{"compound": "tetragonal La5SbTe4", "space_group": "I4/mmm", "method": "r2SCAN+rVV10", "mean Bader basin volume (La) [Å³]": 24.7, "mean Bader basin volume (Sb) [Å³]": 44.2, "mean Bader basin volume (Te) [Å³]": 42.9}